With ωB97M-V//ωB97X-D3(BJ), we obtain for gaseous Rh(MeCp)(CO) (name: carbonyl(methylcyclopentadienyl)rhodium) (remark: a ground state's spin is unsure) a multiplicity of the most stable spin state of 1.
Calculations on gaseous MoF(NH2)⁺ (cation of: amidofluoromolybdenum) with ωB97M-V//ωB97X-D3(BJ) yield a multiplicity of the most stable spin state of 4.
Calculations on gaseous V(tBu)Cl3 with ωB97M-V//PBE0-D3(BJ) yield a multiplicity (2S + 1) of the ground state of 2.
With ωB97M-V//ωB97X-D3(BJ), we obtain for gaseous IrF3Cl (name: chlorotrifluoroiridium) a multiplicity of the most stable spin state of 4.
Calculations on gaseous Cr(CO)3⁺ (cation of: tricarbonylchromium) with ωB97M-V//ωB97X-D3(BJ) yield a multiplicity of the most stable spin state of 6.
Calculations on gaseous MoCl4I⁻ (anion of: tetrachloroiodomolybdenum) with ωB97M-V//ωB97X-D3(BJ) yield a multiplicity of the most stable spin state of 3.
With ωB97M-V//ωB97X-D3(BJ), we obtain for gaseous Ta(CH3C(CH2)(CH3)N)(N(CH3)2)3 a lowest-energy spin multiplicity of 2.
Calculations on gaseous SbHF⁻ (anion of: fluorohydridoantimony) with ωB97M-V//ωB97X-D3(BJ) yield a multiplicity of the most stable spin state of 1.
Calculations on gaseous C2H⁻ (anion of: ethynyl radical) with ωB97M-V//ωB97X-D3(BJ) yield a multiplicity of the most stable spin state of 1.
With ωB97M-V//ωB97X-D3(BJ), we obtain for gaseous Ir(CH3O)F5 a lowest-energy spin multiplicity of 4.
With ωB97M-V//ωB97X-D3(BJ), we obtain for gaseous CuOCl a lowest-energy spin multiplicity of 3.
With ωB97M-V//ωB97X-D3(BJ), we obtain for gaseous GaMe(tBu)⁻ (anion of: (tert-butyl)(methyl)gallium) a multiplicity of the most stable spin state of 1.
With ωB97M-V//ωB97X-D3(BJ), we obtain for gaseous Ir(NH2)⁻ (anion of: amidoiridium) a multiplicity of the most stable spin state of 2.
With ωB97M-V//PBE0-D3(BJ), we obtain for gaseous MgF a multiplicity (2S + 1) of the ground state of 2.
Calculations on gaseous Ru(NH2)2⁻ (anion of: diamidoruthenium) with ωB97M-V//ωB97X-D3(BJ) (remark: a structure keeps a stray imaginary mode) yield a multiplicity of the most stable spin state of 4.
Calculations on gaseous CoCpCl with ωB97M-V//ωB97X-D3(BJ) yield a lowest-energy spin multiplicity of 4.